Calculated properties

We ran optB88-vdW//rev-vdW-DF2 on the loss of one H atom from adsorbed CH₃CCH to the Al/Ni-terminated NiAl(110) surface, leaving CH₃CC* and H* (remark: the same calculation in rev-vdW-DF2 missed its lab check) and found that its barrier height from the adsorbed reactant to the transition state is 1.42 eV and its TS energy vs. gas-phase reactant is -0.51 eV.